## AuIn (P6_3/mmc)
DFT-PBEsol results
phonon-limited in-plane resistivity ρ_ab at 300 K: 9.846 μΩ cm
300 K lattice-scattering resistivity along c: 14.37 μΩ cm
electron-phonon coupling constant λ: 0.626
300 K electron mean free path: 9.485 nm

## VS (P-6m2)
DFT-PBEsol results
phonon-limited in-plane resistivity ρ_ab at 300 K: 17.36 μΩ cm
300 K lattice-scattering resistivity along c: 9.581 μΩ cm
electron-phonon coupling constant λ: 0.270
300 K electron mean free path: 6.823 nm

## LiIr (P-6m2)
DFT-r2SCAN results
phonon-limited in-plane resistivity ρ_ab at 300 K: 6.688 μΩ cm
electron-phonon coupling constant λ: 0.376

## Ti3Al5 (P4/mmm)
DFT-PBEsol results
phonon-limited in-plane resistivity ρ_ab at 300 K: 32.90 μΩ cm
300 K lattice-scattering resistivity along c: 44.98 μΩ cm
electron-phonon coupling constant λ: 0.522
300 K electron mean free path: 4.370 nm